{"compound": "Cu2O(SeO4)", "space_group": "C2/m, No. 12", "method": "r2SCAN+U", "mean Bader basin volume V_Bader of Cu [Å3]": 10.1, "mean Bader basin volume V_Bader of Se [Å3]": 8.2, "mean Bader basin volume V_Bader of O [Å3]": 14.4}
{"compound": "RbNiPS4", "space_group": "I4/mcm, No. 140", "method": "r2SCAN+rVV10", "me* (∥ ab) [m0]": 1.3, "electron effective mass along c [m0]": 0.82}
{"compound": "Ho-124 (Ba2HoCu4O8)", "method": "HSE06", "remark": "4f moments left out", "largest sphere-integrated Cu moment magnitude [μB]": 0.68}
{"compound": "Hg3AsSe4I", "space_group": "P63mc, No. 186", "method": "r2SCAN+rVV10", "G [GPa]": 13.9, "Young's modulus [GPa]": 35.7, "transverse contraction ratio": 0.28, "mass density [g/cm³]": 7.16, "modulus of hydrostatic compression [GPa]": 23.3, "A^U": 1.2}
{"compound": "Ni4AlGe3", "space_group": "Cm, No. 8", "method": "r2SCAN", "bulk resistivity times mean free path along the axis where the product is largest [×10⁻¹⁶ Ω m²]": 17.4}
{"compound": "Cs2Ag2GeS4", "space_group": "Fddd, No. 70", "method": "r2SCAN+rVV10 shifted to the HSE06 gap", "refractive index n (λ → ∞)": 2.14, "ε_inf": 4.57, "real refractive index (589 nm)": 2.23, "static electronic birefringence": 0.073, "Δn at 589 nm": 0.084, "Abbe value": 17}
{"compound": "LaInS3", "space_group": "Pnma, No. 62", "method": "r2SCAN", "stiffness matrix element C11 [GPa]": 108, "stiffness matrix element C12 [GPa]": 52.6, "stiffness matrix element C13 [GPa]": 58.9, "stiffness matrix element C22 [GPa]": 135, "stiffness matrix element C23 [GPa]": 57.2, "stiffness matrix element C33 [GPa]": 141}
{"compound": "YNi4Al", "space_group": "F-43m, No. 216", "method": "r2SCAN", "average QTAIM charge of Y [e]": 1.56, "average QTAIM charge of Ni [e]": -0.59, "average QTAIM charge of Al [e]": 0.82}